DFT results

zircon-type ZrSiO4, Pd incorporated on the Zr sublattice; r2SCAN meta-GGA; dNN(Pd–O) at q = 0 1.97 Å; displacement of Pd from the lattice site in charge state 0 0.45 Å; dNN(Pd–O) at q = -1 2.02 Å; displacement of Pd from the lattice site in charge state -1 0.36 Å; dNN(Pd–O) at q = -2 2.17 Å; displacement of Pd from the lattice site in charge state -2 0.30 Å